DFT results

compound; space group; method; remark; result
orthorhombic AlMnSi; Pnma, #62; HSE06; -; "calculated direct band gap 2.21 eV; bandgap calculated with spin–orbit coupling (SOC) 1.93 eV"
tetragonal AlInK2Se4; I-4, #82; r2SCAN+rVV10; -; electron effective mass 0.32 m₀
cubic K2TaCl6 (potassium hexachlorotantalate(IV)); Fm-3m, #225; r2SCAN+rVV10; -; "density-of-states mass of conduction electrons 1.8 m₀; electron effective density of states (Nc) at room temperature 6.2e+19 cm⁻³; spacing of the two lowest conduction bands in the spin channel of the CBM 0.00 eV; energy offset to the CBM of the other spin channel 0.41 eV; mh* 3.7 m₀; valence-band density-of-states effective mass 6.4 m₀"
tetragonal Au2GaIn3; P-4m2, #115; r²SCAN; metallic, and in good metals electrons carry most of the heat; "bulk-to-shear modulus ratio 3.49; longitudinal wave velocity 3.17 km/s; sound velocity vT (shear mode) 1.44 km/s; vm 1.63 km/s; ΘD 171 K; minimum lattice thermal conductivity κ_min 0.42 W m-1 K-1"